Computed values

| compound | symmetry | system | functional | remark | result |
|---|---|---|---|---|---|
| Sc4FeCu3 | Pmmm | - | DFT (r2SCAN) | - | lattice constant a 3.208 Å; lattice constant b 4.553 Å; lattice constant c 9.036 Å; density 5.364 g/cm³; mean distance to the nearest neighbour 2.728 Å; mean distance from Fe to its 8 nearest neighbours 2.730 Å |
| Zr3S2Se4 | C2/m | - | TM | doubtful | electron effective mass 0.51 m_e |
| Mo3Pt2Cu3 | P-4m2 | neutral Mo-on-Cu antisite defect (MoCu) (next to 4 Cu, 4 Mo and 4 Pt), 32-atom cell | BLYP | - | density of states within about 0.4 eV of the Fermi level 0.660 states/eV per atom |
| Rb2TeO2F4 | I4/m | - | SevenNet-l3i5 (machine-learned potential) | - | lowest optical phonon at the zone centre (negative if imaginary) 59.47 cm⁻¹ |
| AgNCO | P21/m | Hg substituting for Ag, 1 in 8 | vdW-DF-cx | - | net spin moment of the cell 1 μB; largest spin moment on one atom 0.399 μB |
| ZrPtZn | P-62m | - | PET-MAD-S 1.6 (machine-learned potential) | - | elastic constant C44 65.27 GPa; highest zone-centre vibration of the computed cell 221.3 cm⁻¹; Poisson's ratio (Hill average) 0.347; longitudinal speed of sound in a polycrystal 4.422 km/s; transverse speed of sound in a polycrystal 2.142 km/s; elastic Debye temperature 277.1 K |
| Ir4CuGa3 | I4/mmm | neutral Cu-on-Ga antisite defect (CuGa) (8-fold site), 32-atom cell | r2SCAN+D3(BJ)-ATM | - | density of states within about 0.4 eV of the Fermi level 0.481 states/eV per atom |
| SrCu2O2 | Fddd | Se substituting for Cu, 1 in 12 | WC | - | substitution energy 0.71 eV |
| Ir2Rh7 | P-31m | Ni atom occupying an Ir lattice site (NiIr), 1 in 6 | HSEsol | - | density of states within about 0.4 eV of the Fermi level 0.947 states/eV per atom |
| GaAl3InBP6 | Cm | - | hybrid DFT (HSE06) | - | theoretical band gap 1.55 eV |
| Ga5PAs2Sb2 | Cm | (0 1 0) face, 4.1 Å film | HISS | - | theoretical smallest direct gap 2.344 eV |
| MgInSnBi | P4mm | (110) surface, 14.6 Å film | DFT (r2SCAN) | - | surface energy 0.35 J/m2 |
| titanium(II) sulfide (TiS) | I41md | (1 1 0) face, 11.3 Å film | HISS | - | electron affinity 2.68 eV |
| Zr3Ir2PdAl3 | - | thin (10-10)-oriented layer, about 12 Å thick (on the ordered crystal's own axes), with Ti for the outermost Zr | optPBE-vdW | - | density of states within about 0.2 eV of the Fermi level 0.678 states/eV per atom |
| Sr3Al2Hf3O12 | R3 | neutral vacancy on the O sublattice (VO) (site 1 of 4), 40-atom cell, from the pure elements | hybrid DFT (HSE06) | doubtful: it includes the strain energy of another functional's geometry | formation energy 6.42 eV |
| Cu2AsSe2S | Cmc21 | (0 1 0) face, 3.7 Å film | DFT-PBEsol | - | surface energy 0.18 J/m2 |